Calculations on a germanium-for-silicon substitution (GeSi) (site 3 of 3) in Ca$_{4}$Au$_{5}$Si$_{3}$ (space group Cm) (site fraction 1/9) with r²SCAN+D3(BJ) yield a substitution energy of -0.14 eV.